Computed values

Calculations on HgZn2Al2 in Immm, no. 71 with r2SCAN+rVV10 yield a rigidity modulus of 11 GPa and a Young's modulus of 31 GPa.
Calculations on CeN in P63mc, no. 186 with r2SCAN meta-GGA yield a rigidity modulus of 26 GPa and a Young's modulus of 71 GPa.
Calculations on BeAl2CSe2 in I-4m2 with r2SCAN meta-GGA yield a rigidity modulus of 65 GPa and a Young's modulus of 161 GPa.
Calculations on CaYTe2 in P4/mmm with r2SCAN meta-GGA yield a rigidity modulus of 31 GPa and a Young's modulus of 78 GPa.